First-principles data

GGA-PBEsol run on monoclinic Hf0.75Zr0.25O2, space group P21/c, with Ti substituted on 3.12% of the cation sublattice, stress-free, one quasi-random Hf23Zr8TiO64 cell (remark: not checked against measurements) finished: calculated band-gap energy (counting any defect levels) = 2.98 eV
r2SCAN+rVV10 run on tetragonal (P42/nmc) HfO2 with Al on 6.25% of the cation sites and Mo on 3.12% of the cation sites, stress-free, one quasi-random Hf29Al2MoO64 cell (remark: not checked against measurements; the tetragonal cell is distorted, and is tetragonal only on average) finished: VRH bulk modulus = 81 GPa, Hill-averaged shear modulus = 44 GPa
r2SCAN+rVV10 run on a free-standing (111) film of 6 cation layers cut from monoclinic (P21/c) ZrO2, bare, doped with 1 La for Zr and 1 interstitial H per 49 Å² cell, dopants in the second cation layer (remark: not checked against measurements) finished: E_sol vs. La2O3 (hexagonal, consumed), H2O (consumed) and ZrO2 (monoclinic, released) = -0.124 eV per La, dopant-induced shift in the vacuum-level step ΔE_vac (dopant side minus far side) = 0.02 eV
r2SCAN+rVV10//rev-vdW-DF2 run on the reaction dmap* → CH3N(CH3)CH2C(CH3)O* + H* on Al/Ni-terminated NiAl(110) precovered with 2.4 dmap per nm², 1.64 nm² cell, dmap: 1-dimethylamino-2-propoxide (remark: the same calculation in rev-vdW-DF2 missed its lab check on clean surfaces' barriers; the layer rearranges into a higher form than its reference, and a lower one may exist; the layer has a lower arrangement that the search missed) finished: activation energy from the adsorbed reactant = 1.09 eV
r2SCAN+rVV10 run on Mo on Al's site near the interface of amorphous Al2O3 on monolayer MoS2, 2.3 Å into the amorphous Al2O3 from interface 1, at a site bonded to 4 O (remark: one site in one model; includes a wider rearrangement of the stack; not converged with the cell's size; a broken-symmetry spin state; its depth differs with its charge; the same calculation in HSE06 missed its lab check) finished: effective Hubbard correlation energy U of the defect at charge 0 = 0.20 eV
ωB97X-D3(BJ) run on the reactant complex of the gas-phase protolysis Al(CH3O)(CH3)Cl + CH3OH → Al(CH3O)2Cl + CH4, singlet finished: interatomic distance R(Al-C) for the bond cleaved during the reaction = 1.94 Å, MBO of the Al–C bond that breaks in the reaction = 1.11, interatomic distance R(H-O) for the bond cleaved during the reaction = 0.97 Å, MBO of the H–O bond that breaks in the reaction = 0.93, d(Al–O) for the bond formed by the reaction = 1.97 Å, Mayer bond index of the Al-O bond that the reaction creates = 0.49
GGA-PBEsol run on amorphous phase of Ru24W36N40, melt-quenched (remark: a learned potential made the glass) finished: typical nearest-neighbour Ru–Ru separation = 2.66 Å, typical nearest-neighbor distance d_NN from Ru sites to W atoms = 2.58 Å, typical nearest-neighbor distance d_NN from Ru sites to N atoms = 2.02 Å, typical nearest-neighbour W–W separation = 2.81 Å, typical nearest-neighbor distance d_NN from W sites to N atoms = 1.99 Å, typical nearest-neighbour N–N separation = 2.64 Å
ωB97M-V//r2SCAN+rVV10 run on otherwise hydrogen-passivated GaN(0001) with an in-plane strain of +3.0%, reaction NH3(g) + CH3* → NH2* + CH4(g) (exchange with a surface group; the molecule's H atom bonds to the surface group's C atom, and the rest of the molecule stays on the surface) at a surface Ga atom, H on three top atoms in four, a neighbouring Ga bears H, 1.11 nm² cell (remark: not checked against measurements) finished: E_ads before reaction (negative = bound) = -1.93 eV, reaction energy ΔE, separated reactants → separated products = -0.52 eV, E(adsorbed products) − E(separated reactants), before desorption = -0.67 eV, energy needed to release the adsorbed product into the gas phase = 0.15 eV
ωB97M-V/SMD//B3LYP-D4 with 12 explicit outer waters run on reduction of aqueous [WOCl(OH)2(H2O)2] by one electron and one H⁺ to give [WCl(OH)3(H2O)2] (remark: the method's mean absolute error on like measurements is 0.19 V) finished: standard-state reduction potential referenced to SHE = -0.55 V
HSE06 on r2SCAN geometries run on amorphous phase of In-Ga-Zn-O with 1:2:1 cation stoichiometry, O atom (bonded to 1 In and 2 Ga; 3.47 Å from the defect) at an O vacancy holding two H (charge 0; as two H on metals; the missing O was bonded to 1 In, 1 Ga and 1 Zn; nearest metals Zn at 1.8 Å, Ga at 2.1 Å, In at 2.6 Å, Ga at 3.1 Å and Ga at 3.2 Å) (remark: such values missed their lab check; a learned potential made the glass) finished: nuclear quadrupole coupling constant C_Q of ¹⁷O = 5.19 MHz
HSE06 on r2SCAN geometries run on amorphous Ga-Zn oxide (Ga:Zn = 5:1), O atom (bonded to 2 Ga and 2 Zn; 2.96 Å from the defect) at an O vacancy (charge +2; the missing O was bonded to 3 Ga; nearest metals Ga at 2.0 Å, Ga at 2.2 Å, Ga at 2.2 Å, Ga at 3.1 Å and Ga at 3.6 Å) (remark: such values missed their lab check; a learned potential made the glass; the sign means little, as η is near 1) finished: nuclear quadrupole coupling constant C_Q of ¹⁷O = 3.71 MHz
r2SCAN+rVV10 run on amorphous Zr2Al2O7, one Kr atom (remark: not checked against measurements; a learned potential made the glass; in some cells the gas only turns or shifts at the saddle, or a lower path may be missing, or what the saddle joins is unconfirmed, or the barrier is only a lower bound for its path) finished: permeation energy barrier ΔE_perm (top of the easiest pathway through the glass, with the free gas as zero), median value for 5 cells = 6.28 eV, ZPVE-corrected permeation energy barrier (top of the easiest percolation path through the glass, free gas taken as zero, median over 5 cells) = 6.31 eV, median diffusion barrier over 5 cells (highest point on the lowest-barrier path through the glass, relative to the lowest-energy site) = 4.43 eV, migration energy E_m including zero-point energy (highest point of the easiest path across the glass, relative to the most stable site, 5-cell median) = 4.43 eV
rev-vdW-DF2 run on the reaction MoO2F2* → MoOF2* + O* on Mo(110) precovered with 10.7 F per nm², 1.12 nm² cell (remark: this method missed its lab check on clean surfaces' barriers; the layer has a lower arrangement that the search missed; the layer rearranges into a higher form than its reference, and a lower one may exist; only an estimate, as no saddle converged) finished: transition-state energy referenced to the vapour-phase reactant = -2.82 eV
r2SCAN-D4//ωB97X-D3(BJ) run on GaH(C2H5)2 + H2 → GaH2(C2H5) + C2H6 (gas-phase protonolysis) finished: enthalpy of reaction at 298 K = -28.4 kJ/mol
rev-vdW-DF2 run on carbon ingress at the (0001) face of titanium, 1.9 C atoms/nm², from its most stable site up to 2.15 Å deep to that 2.15 to 4.3 Å deep (remark: this method missed its lab check; magnetic, but relaxed without spin; a whole plane shifted sideways, so it may depend on the slab's size) finished: overall ΔE‡ (no ZPE correction) = 1.20 eV, zero-point energy correction to the barrier = -0.04 eV, rate prefactor ν at 300 °C = 9.4e+12 s⁻¹
rev-vdW-DF2//r2SCAN+rVV10 run on bare InP(110), etch step CF3I(g) → CF3 (on 1 In) + I (on 1 P) (CF3I breaking its C-I bond), 1.47 nm² cell (remark: not checked against measurements) finished: E_ads before reaction (negative = bound) = -0.59 eV, reaction energy relative to the separated reactants = -0.61 eV
HSE06 ΔSCF on r2SCAN+rVV10 geometries run on hydroxylated α-Al2O3(0001) (5.1 terminal OH/nm², 5.1 bridging OH/nm²), O atom (bonded to H and C; accepting an H bond from O, donating an H bond to O) of intact adsorbed acetic acid, coverage 0.73 per nm² (remark: a bond of the surface opens) finished: O 1s BE (vs. E_vac of the adsorbate-free surface, one-point calibration to experiment) = 540.05 eV, O 1s core-level shift with respect to the substrate line = 3.56 eV
r²SCAN run on zinc-blende GaP (F-43m), S on P's site next to interstitial H, charge 0, C3v symmetry, local vibrational mode: the highest of 3 found about its light atoms, mainly a stretch of Ga-H finished: mode kinetic energy fraction on the defect H = 0.99, tilt of the defect H atom's oscillation direction away from ⟨111⟩ = 0 degrees
rev-vdW-DF2 run on β-Si3N4(0001) covered with NH2 (6.0 nm⁻²) and NH (6.0 nm⁻²), band of the scissor of NH2 bonded to Hf and Si (3 modes per cell) at the reacting site before the step N-HfCl3* + N2H4 → N-HfCl2(NHNH2)* + HCl (earlier: HfCl4 binds at N-H and loses Cl as HCl), 1.5 nm² cell (remark: such values missed their lab check in r2SCAN+rVV10) finished: intensity-weighted average harmonic wavenumber = 1521 cm-1
RPBE on r2SCAN geometries run on V2N (P-31m, trigonal), Pt in solid solution, rich limits set by the pure elements or spontaneous vacancies, ignoring other compounds (remark: the same calculation in r2SCAN missed its lab check) finished: equilibrium E_a for V-vacancy-assisted diffusion from the ground-state site, V-rich = 4.52 eV, equilibrium E_a for V-vacancy-assisted diffusion from the ground-state site, N-rich = 3.25 eV
rev-vdW-DF2//r2SCAN+rVV10 run on clean TiO2-terminated tetragonal SrTiO3(001) surface after substitution of 0.8 O nm⁻² by 2 Br each, 1.21 nm² cell finished: modification-induced vacuum level shift, measured against the potential deep inside the slab = 0.80 eV
harmonic transition-state theory on optB88-vdW//rev-vdW-DF2 run on dissociation step Mo(NH3)P(PF3)(ad) → MoP(PF3)(ad) + NH3(ad) on β-Mo2N(001) with mixed Mo/N termination (remark: the same calculation in rev-vdW-DF2 missed its lab check on barriers; the program warned about an electronic state) finished: log10 of the reverse rate coefficient in s⁻¹ per surface site at 300 °C, for unit coverages of the reacting species = 8.1
PBEsol on r2SCAN geometries run on pristine (-111) facet of m-HfO2, one impact of a neutral 25 eV He atom, incident along the normal, on a line that passes 0.80 Å from O 1.2 Å below the top and 1.59 Å from Hf 1.2 Å below the top, slab at 0 K, at the moment of the greatest force on the projectile (remark: not checked against measurements; one trajectory, not a mean) finished: system potential energy measured from that of the unperturbed target and the free projectile = 15.53 eV
HSE06 ΔSCF on r2SCAN geometries run on rutile GeO2 (P42/mnm), Al on Ge's site next to Si on Ge's site, charge -1, atom: Al with 6 O at 1.89 to 1.91 Å, part of the defect (remark: such values missed their lab check, which had only other elements) finished: Al 2p core-level shift with respect to Al_Ge in the -1 charge state = 0.10 eV
optB88-vdW//rev-vdW-DF2 run on the reaction Al(CH3)2Cl* → Al(CH3)2* + Cl* on Al/Ru-terminated RuAl(110) (remark: the same calculation in rev-vdW-DF2 missed its lab check; it probably has a faster way to split; no saddle, as the path falls straight to the products) finished: barrier along the proposed path, relative to the adsorbed reactant = 0.01 eV, energy of the highest point on the proposed path relative to the gas-phase reactant = -1.88 eV
HSE06 run on Si2CN4 (Aea2, orthorhombic), vanadium on the carbon site (remark: this method missed its lab check on levels) finished: no-phonon line energy for electron trapping by the defect in charge state +1 = 3.58 eV, reorganization energy for electron capture by the q = +1 defect = 0.97 eV, ⟨ħω⟩ (e⁻ capture, initial q = +1) = 108 meV, classical NMP barrier (e⁻ capture, initial charge state +1) = 1.75 eV, E_em (radiative e⁻ capture, initial charge +1) = 2.61 eV, emission FWHM at 300 K for electron capture in charge state +1 = 0.77 eV
transition-state theory on rev-vdW-DF2 on r2SCAN+rVV10 geometries run on isolated Ne atom on a freestanding graphene monolayer with a single C vacancy defect (remark: not checked against measurements; a lower path may be missing; rough, by a factor of ten or more; no tunnelling) finished: decadic logarithm of the sheet penetration rate (s⁻¹ per opening, from free gas at 1 bar, 25 °C) = -106.9, decadic logarithm of the sheet penetration rate (s⁻¹ per opening, from free gas at 1 bar, 400 °C) = -44.0
r2SCAN+rVV10 on r2SCAN geometries run on an extra Co atom in amorphous HfAl2O5, charge 0, mean over cells' lowest sites (remark: not checked against measurements; a learned potential made the glass; the glass settled further in some cells) finished: E_sol vs. bulk Co = 2.22 eV, incorporation energy relative to an isolated Co atom = -2.67 eV
DD-r2SCAN run on C (Fd-3m), Ti on C's site, net spin 1 μB at charge +1 and 0 μB at charge 0 finished: generalized coordinate change ΔQ, charge states +1/0 = 0.67 amu^½ Å, maximum displacement of any atom between the q = +1 and q = 0 geometries = 0.12 Å
r2SCAN+rVV10 run on Co_3 on TiN(111) covered by a full O layer at the positions of the next N, H attached to one O out of three, lowest form found, unreacted with the surface (remark: this method missed its lab check; rests on an intact structure that is metastable against reacting with the surface; an idealized termination; the reference is hcp Co, though this method puts fcc lower) finished: energy per atom relative to the bulk metal = 2.44 eV
optB88-vdW//rev-vdW-DF2 run on C2H5* dissociating to CH3* + CH2* on Mo/Si-terminated tetragonal MoSi2 (110) (remark: not checked against measurements) finished: energy change of the surface reaction, each species adsorbed on its own = 0.08 eV
HSE06 ΔSCF on r2SCAN+rVV10 geometries run on a-Ta2O5 with OH coverage of 4.7 nm⁻², C atom (in C2H3O2; bonded to 2 O and C) of reacted acetic acid (split into C2H3O2 (on Ta) and H (on O)), coverage 0.79 per nm² (remark: its lab check passed, but had no case like this; one small patch, and a learned potential made the glass; the surface is metastable, as it has a lower form; other products may be lower) finished: C 1s BE (vs. E_vac of the adsorbate-free surface, one-point calibration to experiment) = 293.52 eV